Q: What does transition-state theory on r2SCAN+rVV10 give for a lone O ad-atom on W(100) (remark: this method missed its lab check on barriers; the slab's magnetism may be an artefact)?
A: The hopping rate per path in the second easiest direction at 25 °C is 2.3 s⁻¹, the hopping rate per path in the second easiest direction at 100 °C is 850 s⁻¹, the hopping rate per path in the second easiest direction at 250 °C is 730000 s⁻¹ and the hopping rate per path in the second easiest direction at 400 °C is 3e+07 s⁻¹.